Calculated properties

amorphous C96H54 (a-C:H, [H] = 36 at.%), reaction C=C + H2O → C(OH)-CH of one molecule with one C=C bond, at one 1.33 Å bond picked as typical, with the attacked C bonded to 3 C, and the double bond's other C to 3 C at angles of 108° and 125° to the bond, with the molecule beside it, before it reacts; r2SCAN+rVV10 (remark: the glass is a bond-switching model); distance from the attacked C to the double bond's other C: 1.34 Å; distance between the attacked C and the O of the molecule: 3.09 Å; distance d(O–H) between the molecule's O and the H being transferred: 0.97 Å; distance from the double bond's other C to the transferred H: 2.85 Å